When Er(SeO3)Cl in Pnma is calculated with r2SCAN, the bulk modulus is 46 GPa.